Computed values

According to r2SCAN+U, CsNaV<sub>2</sub>Si<sub>4</sub>O<sub>12</sub> (space group No. 12) has a site magnetic moment (max.) of 1.45 μ_B, a magnetisation μ<sub>0M</sub> of 0.00 T and a ferromagnetic stabilization energy relative to the lowest competing magnetic order of -8 meV per magnetic atom.